First-principles data

Q: What does LAK on r²SCAN geometries give for an O atom (bonded to 2 In and 1 Ga; 3.07 Å from the defect) at interstitial H (charge +1; as a hydroxyl; nearest metals Zn at 2.3 Å, Ga at 2.4 Å, Zn at 2.9 Å, Zn at 3.0 Å and In at 3.0 Å) in amorphous In-Ga-Zn oxide (In:Ga:Zn = 2:1:1) (remark: such values missed their lab check; a learned potential made the glass; the structure isn't a minimum in HSE06)?
A: The electric quadrupole coupling constant C_Q of the O-17 nucleus is 5.26 MHz.

Task: estimate the r2SCAN result for an O atom (bonded to 3 In at 2.05 to 2.15 Å) in amorphous In2O3 (defect-free, quenched sample 4) (remark: such values missed their lab check; a learned potential made the glass).
Answer: electric quadrupole coupling constant C_Q of the O-17 nucleus 3.71 MHz and quadrupolar asymmetry 0.82

Q: What does LAK on r²SCAN geometries give for an O atom (bonded to 1 Ga and 3 Zn; 2.87 Å from the defect) at an O vacancy (charge 0; the missing O was bonded to 1 Ga and 3 Zn; nearest metals Ga at 1.6 Å, Zn at 1.8 Å, Zn at 1.8 Å, Zn at 3.1 Å and Ga at 3.4 Å) in a-InGaZnO$_{4}$ model prepared by cooling at 3 K/ps (remark: such values missed their lab check; a learned potential made the glass)?
A: The electric quadrupole coupling constant C_Q of the O-17 nucleus is 1.54 MHz.

Q: What does HSE06 on r²SCAN geometries give for an O atom (bonded to 1 In, 1 Ga and 1 Zn; 3.75 Å from the defect) at an O vacancy (charge +2; the missing O was bonded to 3 Ga; nearest metals Ga at 2.3 Å, Ga at 2.6 Å, Ga at 2.8 Å, Ga at 2.8 Å and Zn at 2.9 Å) in non-crystalline In–Ga–Zn oxide with [In]:[Ga]:[Zn] = 1:3:2 (remark: such values missed their lab check; a learned potential made the glass)?
A: The electric quadrupole coupling constant C_Q of the O-17 nucleus is 5.33 MHz.

Task: estimate the LAK on r²SCAN geometries result for an O atom (bonded to 1 In and 2 Ga; 3.77 Å from the defect) at an O vacancy (charge +2; the missing O was bonded to 2 In and 2 Ga; nearest metals Ga at 2.0 Å, In at 2.4 Å, In at 3.0 Å, Ga at 3.1 Å and In at 3.3 Å) in indium gallium oxide (amorphous, 1 In per 5 Ga) (remark: such values missed their lab check; a learned potential made the glass; includes a lasting rearrangement of the glass).
Answer: electric quadrupole coupling constant C_Q of the O-17 nucleus 5.04 MHz

Task: estimate the HSE06 on r²SCAN geometries result for an O atom (bonded to 2 Ga and 1 Zn; to 1 Ga and 2 Zn without the defect; 2.66 Å from the defect) at an O vacancy holding one H (charge -1; as H on metal; the missing O was bonded to 2 In and 2 Zn; nearest metals In at 1.7 Å, Zn at 1.9 Å, Zn at 2.0 Å, Zn at 2.6 Å and Zn at 3.3 Å) in non-crystalline In–Ga–Zn oxide with [In]:[Ga]:[Zn] = 1:1:2 (remark: such values missed their lab check; a learned potential made the glass; it may ionize in a larger cell; metals trap two of the electrons, and in HSE06 such forms are almost never as stable as charge +1; includes a lasting rearrangement of the glass; the sign means little, as η is near 1).
Answer: electric quadrupole coupling constant C_Q of the O-17 nucleus 4.55 MHz

Task: estimate the LAK on r²SCAN geometries result for an O atom (bonded to 1 Ga and 3 Zn; 3.24 Å from the defect) at interstitial H (charge -1; as a hydroxyl; nearest metals Zn at 2.4 Å, Zn at 2.4 Å, In at 2.6 Å, Zn at 2.7 Å and Zn at 2.7 Å) in amorphous In-Ga-Zn oxide (In:Ga:Zn = 1:3:6) (remark: such values missed their lab check; a learned potential made the glass; metals trap two of the electrons, and in HSE06 such forms are almost never as stable as charge +1).
Answer: electric quadrupole coupling constant C_Q of the O-17 nucleus 2.19 MHz

Task: estimate the LAK on r²SCAN geometries result for an O atom (bonded to 3 In and 1 Zn; 2.69 Å from the defect) at an O vacancy holding one H (charge +1; as H on metal; the missing O was bonded to 3 In and 1 Zn; nearest metals In at 1.9 Å, In at 2.5 Å, In at 2.5 Å, Zn at 2.6 Å and In at 3.3 Å) in non-crystalline In–Ga–Zn oxide with [In]:[Ga]:[Zn] = 5:1:3 (remark: such values missed their lab check; a learned potential made the glass; includes a lasting rearrangement of the glass).
Answer: electric quadrupole coupling constant C_Q of the O-17 nucleus 2.72 MHz

Task: estimate the LAK on r²SCAN geometries result for an O atom (bonded to 1 In and 3 Zn at 1.94 to 2.24 Å) in amorphous In-Zn oxide (In:Zn = 1:3) (defect-free, quenched sample 3) (remark: such values missed their lab check; a learned potential made the glass).
Answer: electric quadrupole coupling constant C_Q of the O-17 nucleus -1.52 MHz

Q: What does r2SCAN give for an O atom (bonded to 2 In and 2 Zn; 3.85 Å from the defect) at interstitial H (charge -1; as H on metal; nearest metals Zn at 1.7 Å, In at 1.8 Å, Zn at 2.5 Å, In at 2.8 Å and Zn at 3.3 Å) in indium zinc oxide (amorphous, 1 In per 1 Zn) (remark: such values missed their lab check; a learned potential made the glass; usually not the lowest form at this charge)?
A: The electric quadrupole coupling constant C_Q of the O-17 nucleus is -2.54 MHz and the quadrupolar asymmetry is 0.21.

Q: What does r2SCAN give for an O atom (bonded to 1 In, 1 Ga and 1 Zn; 2.85 Å from the defect) at an O vacancy holding two H (charge +2; as one H on metal and a hydroxyl; the missing O was bonded to 1 In, 2 Ga and 1 Zn; nearest metals Ga at 1.7 Å, Ga at 2.2 Å, In at 2.4 Å, Zn at 2.5 Å and Zn at 3.6 Å) in non-crystalline In–Ga–Zn oxide with [In]:[Ga]:[Zn] = 1:2:1 (remark: such values missed their lab check; a learned potential made the glass)?
A: The electric quadrupole coupling constant C_Q of the O-17 nucleus is 4.41 MHz and the quadrupolar asymmetry is 0.46.

Task: estimate the LAK on r²SCAN geometries result for an O atom (bonded to 4 Ga at 1.97 to 2.12 Å) in non-crystalline In–Ga–Zn oxide with [In]:[Ga]:[Zn] = 1:4:1 (defect-free, melt-quenched sample 2) (remark: such values missed their lab check; a learned potential made the glass).
Answer: electric quadrupole coupling constant C_Q of the O-17 nucleus 4.00 MHz

Task: estimate the LAK on r²SCAN geometries result for an O atom (bonded to 2 Ga and 1 Zn at 1.83 to 1.93 Å) in gallium zinc oxide (amorphous, 2 Ga per 1 Zn) (defect-free, melt-quenched sample 1) (remark: such values missed their lab check; a learned potential made the glass).
Answer: electric quadrupole coupling constant C_Q of the O-17 nucleus 4.59 MHz

Task: estimate the LAK on r²SCAN geometries result for an O atom (bonded to 3 In and 1 Zn at 2.04 to 2.23 Å) in non-crystalline In–Ga–Zn oxide with [In]:[Ga]:[Zn] = 2:1:2 (defect-free, melt-quenched sample 2) (remark: such values missed their lab check; a learned potential made the glass).
Answer: electric quadrupole coupling constant C_Q of the O-17 nucleus 2.79 MHz

Task: estimate the HSE06 on r²SCAN geometries result for an O atom (bonded to 2 In and 1 Zn; to 3 In and 1 Zn without the defect; 3.27 Å from the defect) at an O vacancy (charge +2; the missing O was bonded to 1 In, 1 Ga and 1 Zn; nearest metals Zn at 2.4 Å, Ga at 2.7 Å, In at 2.8 Å, Zn at 3.2 Å and Zn at 3.3 Å) in amorphous In-Ga-Zn oxide (In:Ga:Zn = 5:1:6) (remark: such values missed their lab check; a learned potential made the glass).
Answer: electric quadrupole coupling constant C_Q of the O-17 nucleus 3.14 MHz

Q: What does HSE06 on r²SCAN geometries give for an O atom (bonded to 4 In; 2.74 Å from the defect) at an O vacancy holding one H (charge -1; as H on metal; the missing O was bonded to 3 In and 1 Ga; nearest metals In at 1.6 Å, In at 1.7 Å, In at 2.5 Å, In at 3.3 Å and In at 3.4 Å) in amorphous In-Ga-Zn oxide (In:Ga:Zn = 4:1:1) (remark: such values missed their lab check; a learned potential made the glass; it may ionize in a larger cell; metals trap two of the electrons, and in HSE06 such forms are almost never as stable as charge +1)?
A: The electric quadrupole coupling constant C_Q of the O-17 nucleus is -3.15 MHz.

Task: estimate the r2SCAN result for an O atom (bonded to 3 Ga; 2.64 Å from the defect) at an O vacancy (charge +2; the missing O was bonded to 1 In and 2 Ga; nearest metals Ga at 1.8 Å, In at 2.3 Å, Ga at 2.7 Å, Ga at 2.8 Å and In at 3.2 Å) in indium gallium oxide (amorphous, 1 In per 1 Ga) (remark: such values missed their lab check; a learned potential made the glass; includes a lasting rearrangement of the glass).
Answer: electric quadrupole coupling constant C_Q of the O-17 nucleus 5.60 MHz and quadrupolar asymmetry 0.58

Task: estimate the r2SCAN result for an O atom (bonded to 4 Zn at 1.91 to 2.15 Å) in gallium zinc oxide (amorphous, 1 Ga per 2 Zn) (defect-free, melt-quenched sample 2) (remark: such values missed their lab check; a learned potential made the glass).
Answer: electric quadrupole coupling constant C_Q of the O-17 nucleus 3.81 MHz and quadrupolar asymmetry 0.30

Task: estimate the HSE06 on r²SCAN geometries result for an O atom (bonded to 3 Ga; 2.28 Å from the defect) at an O vacancy holding one H (charge -1; as H on metal; the missing O was bonded to 3 Ga; nearest metals Ga at 1.7 Å, Ga at 1.8 Å, Ga at 2.5 Å, Ga at 3.0 Å and Ga at 3.7 Å) in amorphous Ga2O3 (remark: such values missed their lab check; a learned potential made the glass; metals trap two of the electrons, and in HSE06 such forms are almost never as stable as charge +1).
Answer: electric quadrupole coupling constant C_Q of the O-17 nucleus 5.40 MHz

Task: estimate the LAK on r²SCAN geometries result for an O atom (bonded to 1 In and 2 Ga at 1.85 to 2.05 Å) in non-crystalline In–Ga–Zn oxide with [In]:[Ga]:[Zn] = 2:2:1 (defect-free, melt-quenched sample 8) (remark: such values missed their lab check; a learned potential made the glass).
Answer: electric quadrupole coupling constant C_Q of the O-17 nucleus 4.37 MHz

Q: What does HSE06 on r²SCAN geometries give for an O atom (bonded to 2 In, 1 Ga and 1 Zn at 1.96 to 2.26 Å) in non-crystalline In–Ga–Zn oxide with [In]:[Ga]:[Zn] = 3:1:2 (defect-free, melt-quenched sample 6) (remark: such values missed their lab check; a learned potential made the glass)?
A: The electric quadrupole coupling constant C_Q of the O-17 nucleus is -2.06 MHz.

Q: What does LAK on r²SCAN geometries give for an O atom (bonded to 1 In and 2 Ga; 2.65 Å from the defect) at interstitial H (charge -1; as H on metal; nearest metals In at 1.8 Å, Ga at 2.3 Å, Ga at 2.7 Å, Zn at 2.8 Å and Zn at 3.0 Å) in non-crystalline In–Ga–Zn oxide with [In]:[Ga]:[Zn] = 4:2:3 (remark: such values missed their lab check; a learned potential made the glass; usually not the lowest form at this charge)?
A: The electric quadrupole coupling constant C_Q of the O-17 nucleus is 6.23 MHz.

Q: What does r2SCAN give for an O atom (bonded to 1 In and 3 Zn at 1.94 to 2.13 Å) in amorphous In-Zn oxide (In:Zn = 1:5) (defect-free, quenched sample 2) (remark: such values missed their lab check; a learned potential made the glass)?
A: The electric quadrupole coupling constant C_Q of the O-17 nucleus is -1.24 MHz and the quadrupolar asymmetry is 0.68.

Task: estimate the r2SCAN result for an O atom (bonded to 4 In at 2.12 to 2.40 Å) in indium gallium oxide (amorphous, 3 In per 1 Ga) (defect-free, melt-quenched sample 4) (remark: such values missed their lab check; a learned potential made the glass).
Answer: electric quadrupole coupling constant C_Q of the O-17 nucleus -2.92 MHz and quadrupolar asymmetry 0.41